{"formula": "CsKMgBr4", "sg": "P21/m", "xc": "r²SCAN+rVV10 shifted to the HSE06 gap", "index of refraction along b at a wavelength of 589 nm": 1.69, "refractive index along a* (λ = 589 nm)": 1.69, "refractive index along the c axis at 589 nm": 1.71}
{"formula": "Ba2PaP3", "sg": "C2/m", "xc": "r²SCAN+rVV10 shifted to the HSE06 gap", "index of refraction along b at a wavelength of 589 nm": 3.62, "n (λ = 589 nm, E nearly ⊥ ab)": 3.59, "refractive index at 589 nm in a direction 7° from the a axis": 3.99}
{"formula": "Pb₃GeBr₆Cl₂", "sg": "C2/m, #12", "xc": "r²SCAN shifted to the HSE06 gap with spin–orbit coupling", "refractive index at 589 nm in a direction 40° from the a axis": 2.38, "RI at 589 nm (37° from the c axis)": 2.51, "index of refraction along b at a wavelength of 589 nm": 2.52}
{"formula": "Li₄NiGeO₆", "sg": "C2, #5", "xc": "r²SCAN+U shifted to the HSE06 gap", "refractive index n for 589 nm light polarised normal to (001)": 2.20, "index of refraction along b at a wavelength of 589 nm": 2.42, "index of refraction along a at a wavelength of 589 nm": 2.42}